With HSE06, we obtain for BaSr$_{3}$SiGe$_{3}$ (space group #25) a computed band gap of 0.0 eV.